Calculated properties

Within PET-OMAD-S+D3(BJ) (machine-learned potential), BeZn<sub>3</sub>Te<sub>4</sub> (space group P-43m, no. 215) is found to have a ZnTe–BeTe mixing energy (F-43m endmembers as reference) of 8.786 meV atom⁻¹.